First-principles data

We ran r²SCAN on TmNiB4 [Pbam] (remark: metallic, and in good metals electrons carry most of the heat) and found that its bulk-to-shear modulus ratio is 1.34, its compressional wave velocity is 7.25 km s⁻¹, its transverse sound velocity is 4.44 km s⁻¹, its Debye-averaged speed of sound is 4.90 km s⁻¹, its Debye temperature θ_D is 693 K and its lower limit of lattice thermal conductivity is 2.0 W m-1 K-1.
We ran r²SCAN on erbium molybdenum boride (ErMoB₃) [P2₁/m] (remark: metallic, and in good metals electrons carry most of the heat) and found that its bulk-to-shear modulus ratio is 1.26, its compressional wave velocity is 7.05 km s⁻¹, its transverse sound velocity is 4.38 km s⁻¹, its Debye-averaged speed of sound is 4.82 km s⁻¹, its Debye temperature θ_D is 640 K and its lower limit of lattice thermal conductivity is 1.7 W m-1 K-1.
We ran r²SCAN on RuRh4Pt5 [P4/mmm] (remark: metallic, and in good metals electrons carry most of the heat) and found that its bulk-to-shear modulus ratio is 2.18, its compressional wave velocity is 4.97 km s⁻¹, its transverse sound velocity is 2.65 km s⁻¹, its Debye-averaged speed of sound is 2.96 km s⁻¹, its Debye temperature θ_D is 361 K and its lower limit of lattice thermal conductivity is 0.96 W m-1 K-1.
When ZnF6 [P-1] is calculated with r2SCAN+rVV10, the bulk-to-shear modulus ratio is 2.42, the compressional wave velocity is 3.39 km s⁻¹, the transverse sound velocity is 1.75 km s⁻¹, the Debye-averaged speed of sound is 1.96 km s⁻¹, the Debye temperature θ_D is 252 K and the lower limit of lattice thermal conductivity is 0.71 W m-1 K-1.